[PBEsol] Ga3SeS (space group P2/m) (remark: without LO-TO splitting): maximum zone-center phonon frequency (no LO-TO splitting) = 209 1/cm
[HSE03] yttrium monochloride (space group R-3m, No. 166): calculated VBM–CBM gap = 0.00 eV
[r2SCAN] ScPt2Zn (space group I4/mmm, No. 139), under uniaxial strain of -1.5% in the [100] direction: lattice parameter c = 7.459 Å, mass density = 13.34 g cm⁻³, mean nearest-neighbour distance = 2.746 Å, d_min(Zn–first shell) = 2.742 Å, longest Zn bond length in the first coordination shell = 2.890 Å, ⟨ε⊥⟩ = 0.584 %
[PET-OMAD-S (machine-learned potential)] Ir2RhTe3S6 (space group C2/m): K0 = 96 GPa
[PBEsol] Ba3La (space group Fm-3m): lowest zone-center optical phonon frequency (negative if imaginary) = 60.60 1/cm, total EPC strength λ = 0.332, mean free path le of conduction electrons at room temperature = 6.431 nm
[SevenNet-0 (machine-learned potential)] ZnRhF6 (space group R-3, No. 148), +0.8% (0001) biaxial strain: V/N = 13.5 Å3/atom
[r2SCAN] ordered Cs0.5K0.5MgSb0.25P0.75 (space group I4mm, No. 107): V/N = 29.5 Å3/atom
[HISS] Sr2Y (space group I4/mmm, No. 139): mean magnitude of the group velocity on the Fermi surface = 2.463 10⁵ m/s